| compound | case | method | remark | result |
|---|---|---|---|---|
| bond scission in SiH<sub>3</sub>N(CH<sub>3</sub>)<sub>2</sub>* to give N(CH<sub>3</sub>)<sub>2</sub>* and SiH<sub>3</sub>* on Si-terminated NbSi<sub>2</sub>(10-12) with a pre-existing I adlayer of 5.2 atoms per nm² | A = 1.53 nm² | harmonic transition-state theory on RPBE//rev-vdW-DF2 | the layer rearranges into a higher form than its reference, and a lower one may exist; may be too fast, as any rise to the separated fragments isn't counted; further bonds break past the saddle | decadic logarithm of the reactive sticking coefficient at 300 °C in the absence of blocking by the layer -26.8 |
| reaction Ir(C2H4)2(Cp)* → Ir(C2H4)(Cp)* + C2H4* on Ir(111) precovered with 1.9 (Cp) per nm² | A = 1.61 nm² | harmonic transition-state theory on RPBE//rev-vdW-DF2 | the layer has a lower arrangement that the search missed; the barrier may be too high, as the path starts above the reactants' lowest state; may be too fast, as any rise to the separated fragments isn't counted | decadic logarithm of the reactive sticking coefficient at 300 °C in the absence of blocking by the layer -27.5 |
| CH<sub>3</sub>CH<sub>2</sub>I* → C<sub>2</sub>H<sub>5</sub>* + I* on Rh(111) with 2.5 Me-amd per nm² | 1.57 nm² cell, Me-amd: N,N'-dimethylacetamidinate | harmonic transition-state theory on r2SCAN+rVV10//rev-vdW-DF2 | the same calculation in rev-vdW-DF2 missed its lab check on clean surfaces' barriers; any barrier to entering the layer is left out; the slab's lower magnetic state isn't used | decadic logarithm of the reactive sticking coefficient at 300 °C in the absence of blocking by the layer 0.0 |
| reaction Mo((CH3)3CN)2Cl2* → Mo(CH3C(CH2)(CH3)N)((CH3)3CN)Cl2* + H* on Mo(110) precovered with 9.1 NH per nm² | A = 1.75 nm² | harmonic transition-state theory on optB88-vdW//rev-vdW-DF2 | the same calculation in rev-vdW-DF2 missed its lab check on clean surfaces' barriers; the layer has a lower arrangement that the search missed; the layer rearranges into a higher form than its reference, and a lower one may exist; may be too fast, as any rise to the separated fragments isn't counted | decadic logarithm of the reactive sticking coefficient at 300 °C in the absence of blocking by the layer 0.0 |
| the reaction MoO2Cl2* → MoOCl2* + O* on Si-terminated Mo3Si(110) precovered with 5.9 I per nm² | 1.35 nm² cell | harmonic transition-state theory on RPBE//rev-vdW-DF2 | the barrier may be far too high, as the path may not begin at the reactant's lowest pose; the saddle has no imaginary mode on a rigid slab; the layer rearranges into a higher form than its reference, and a lower one may exist; may be too fast, as any rise to the separated fragments isn't counted | decadic logarithm of the reactive sticking coefficient at 300 °C in the absence of blocking by the layer -28.6 |
| reaction MoH2Cp2* → MoH2(cyclo[CCHCHCHCH])(Cp)* + H* on Si-terminated tetragonal MoSi2(112) precovered with 4.8 CH3 per nm² | A = 1.65 nm² | harmonic transition-state theory on RPBE//rev-vdW-DF2 | may be too fast, as any rise to the separated fragments isn't counted | decadic logarithm of the reactive sticking coefficient at 300 °C in the absence of blocking by the layer -36.9 |
| reaction Ru(chd)(CO)3* → Ru(chd)(CO)2* + CO* on Ru(10-15) precovered with 1.2 chd per nm² | 1.69 nm² cell, chd: 1,3-cyclohexadiene | harmonic transition-state theory on optB88-vdW//rev-vdW-DF2 | the same calculation in rev-vdW-DF2 missed its lab check on clean surfaces' barriers; may be too fast, as any rise to the separated fragments isn't counted | decadic logarithm of the reactive sticking coefficient at 300 °C in the absence of blocking by the layer 0.0 |
| SiHCl<sub>3</sub>(ads) → SiHCl<sub>2</sub>(ads) + Cl(ads) on tetragonal WSi<sub>2</sub>(112) (Si termination, Si precoverage 14.5 nm⁻²) | A = 1.24 nm² | harmonic transition-state theory on optB88-vdW//rev-vdW-DF2 | the same calculation in rev-vdW-DF2 missed its lab check on clean surfaces' barriers; the search may have missed a lower arrangement of the layer; the saddle is mainly another motion than the bond's breaking | log10 of the reaction probability per gas-surface collision at 300 °C -2.7 |
| decomposition of Al(C<sub>2</sub>H<sub>5</sub>)<sub>3</sub>* to Al(C<sub>2</sub>H<sub>5</sub>)<sub>2</sub>* + C<sub>2</sub>H<sub>5</sub>* on PF<sub>3</sub>-covered Al/Ir-terminated IrAl(110) at 2.9 PF<sub>3</sub>/nm² | A = 1.02 nm² | harmonic transition-state theory on r2SCAN+rVV10//rev-vdW-DF2 | the same calculation in rev-vdW-DF2 missed its lab check on clean surfaces' barriers; the barrier may be far too high, as the path may not begin at the reactant's lowest pose; the saddle has no imaginary mode on a rigid slab; may be too fast, as any rise to the separated fragments isn't counted | decadic logarithm of the reactive sticking coefficient at 300 °C in the absence of blocking by the layer 0.0 |
| the reaction NiCp2* → Ni(Cp)* + (Cp)* on Ni/Si-terminated NiSi(111) precovered with 5.2 Cl per nm² | 1.54 nm² cell | harmonic transition-state theory on rev-vdW-DF2 | this method missed its lab check on clean surfaces' barriers; the layer rearranges into a higher form than its reference, and a lower one may exist; the search may have missed a lower arrangement of the layer; any barrier to entering the layer is left out; DFT didn't follow the whole path; may be too fast, as any rise to the separated fragments isn't counted | decadic logarithm of the reactive sticking coefficient at 300 °C in the absence of blocking by the layer -9.1 |
| reaction Ru(dmbd)(CO)3* → Ru(CH3C(CH2)C(CH2)CH2)(CO)3* + H* on Al-terminated RuAl(100) precovered with 1.9 CH3CH(CH2)CH3 per nm² | 1.61 nm² cell, dmbd: 2,3-dimethylbutadiene | harmonic transition-state theory on RPBE//rev-vdW-DF2 | any barrier to entering the layer is left out; DFT didn't follow the whole path; may be too fast, as any rise to the separated fragments isn't counted | decadic logarithm of the reactive sticking coefficient at 300 °C in the absence of blocking by the layer -27.3 |
| reaction Al(CH3)2Cl* → Al(CH3)Cl* + CH3* on Al/Ni-terminated NiAl(110) precovered with 3.0 Me-amd per nm² | 1.64 nm² cell, Me-amd: N,N'-dimethylacetamidinate | harmonic transition-state theory on RPBE//rev-vdW-DF2 | any barrier to entering the layer is left out; may be too fast, as any rise to the separated fragments isn't counted | decadic logarithm of the reactive sticking coefficient at 300 °C in the absence of blocking by the layer -34.3 |
| bond scission in Ta(CH<sub>3</sub>)<sub>3</sub>Cl<sub>2</sub>* to give Ta(CH<sub>3</sub>)<sub>2</sub>Cl<sub>2</sub>* and CH<sub>3</sub>* on Si-terminated TaSi<sub>2</sub>(10-12) with a pre-existing Cl adlayer of 7.9 atoms per nm² | A = 1.53 nm² | harmonic transition-state theory on rev-vdW-DF2 | this method missed its lab check on clean surfaces' barriers; the surface itself rearranges; counts from the reactant's rearranged layer; the top may be too high, as its layer is in a higher form than the reactant's; may include a further rebuilding of the surface; DFT didn't follow the whole path; may be too fast, as any rise to the separated fragments isn't counted | decadic logarithm of the reactive sticking coefficient at 300 °C in the absence of blocking by the layer -10.9 |
| elementary step IrCl3* → IrCl2* + Cl* on the H-precovered (12.7 per nm²) Si-terminated IrSi(011) surface, axes b < a < c | surface cell area 1.57 nm² | harmonic transition-state theory on r2SCAN+rVV10//rev-vdW-DF2 | the same calculation in rev-vdW-DF2 missed its lab check on clean surfaces' barriers; the barrier may be too high, as the path starts above the reactants' lowest state; no saddle, and the path may rise further; may be too fast, as any rise to the separated fragments isn't counted | decadic logarithm of the reactive sticking coefficient at 300 °C in the absence of blocking by the layer 0.0 |
| surface reaction Ti(N(CH<sub>3</sub>)<sub>2</sub>)4(a) → Ti(N(CH<sub>3</sub>)<sub>2</sub>)3(a) + N(CH<sub>3</sub>)<sub>2</sub>(a) on Si-terminated C54-TiSi<sub>2</sub>(111) with a preadsorbed I density of 5.5 nm⁻² | A = 1.82 nm² | harmonic transition-state theory on r2SCAN+rVV10//rev-vdW-DF2 | the same calculation in rev-vdW-DF2 missed its lab check on clean surfaces' barriers; the barrier may be too high, as the path starts above the reactants' lowest state; the layer rearranges into a higher form than its reference, and a lower one may exist; any barrier to entering the layer is left out; may be too fast, as any rise to the separated fragments isn't counted | decadic logarithm of the reactive sticking coefficient at 300 °C in the absence of blocking by the layer -4.7 |
| the reaction Al(C2H5)3* → Al(C2H5)2* + C2H5* on Al-terminated θ-CuAl2(001) precovered with 2.2 hfac per nm² | 1.83 nm² cell, hfac: hexafluoroacetylacetonate | harmonic transition-state theory on r2SCAN+rVV10//rev-vdW-DF2 | the same calculation in rev-vdW-DF2 missed its lab check on clean surfaces' barriers; the barrier may be too high, as the path starts above the reactants' lowest state; the surface itself rearranges; counts from the reactant's rearranged layer; the top may be too high, as its layer is in a higher form than the reactant's; the search may have missed a lower arrangement of the layer; any barrier to entering the layer is left out; only an estimate, as no saddle converged; may be too fast, as any rise to the separated fragments isn't counted | decadic logarithm of the reactive sticking coefficient at 300 °C in the absence of blocking by the layer -4.1 |
| bond scission in Al(CH<sub>3</sub>)<sub>3</sub>* to give Al(CH<sub>3</sub>)<sub>2</sub>* and CH<sub>3</sub>* on Al-terminated Al<sub>3</sub>Ta(110) with a pre-existing Br adlayer of 7.2 atoms per nm² | A = 1.4 nm² | harmonic transition-state theory on rev-vdW-DF2 | this method missed its lab check on clean surfaces' barriers; the layer has a lower arrangement that the search missed; the surface itself rearranges; counts from the reactant's rearranged layer; may include a further rebuilding of the surface; any barrier to entering the layer is left out | decadic logarithm of the reactive sticking coefficient at 300 °C in the absence of blocking by the layer -6.4 |
| reaction ScCp3* → Sc(cyclo[CCHCHCHCH])Cp2* + H* on Al/Sc-terminated Al3Sc(111) precovered with 6.9 H per nm² | A = 2.03 nm² | harmonic transition-state theory on optB88-vdW//rev-vdW-DF2 | the same calculation in rev-vdW-DF2 missed its lab check on clean surfaces' barriers; the surface itself rearranges; the search may have missed a lower arrangement of the layer; any barrier to entering the layer is left out; only an estimate, as no saddle converged; may be too fast, as any rise to the separated fragments isn't counted | decadic logarithm of the reactive sticking coefficient at 300 °C in the absence of blocking by the layer -0.2 |